Computed values

Formula; Space group; Method; Result
Cr3RhAs4; P2/m; r2SCAN meta-GGA; "elastic constant (C44) 42.2 GPa; elastic constant (C55) 88.3 GPa; elastic constant (C66) 87.1 GPa; elastic constant (C15) 0.1 GPa; elastic constant (C25) -4.1 GPa; elastic constant (C35) 5.3 GPa"
Ag₇Cu₂Pd₂; C2/m; r2SCAN meta-GGA; "mean Bader charge (Pd) -0.29 e; mean Bader charge (Cu) 0.16 e; mean Bader charge (Ag) 0.04 e"